DFT results

According to r2SCAN, the (010) surface of Ca2TaN3 in Cmc21 (terminated by N over Ca2Ta) has an occupied surface-state energy referenced to the valence band top of 0.30 eV, a depth of empty surface states below the conduction band minimum of 1.82 eV and a direction-averaged surface stress (tensile positive) of 1.1 N/m.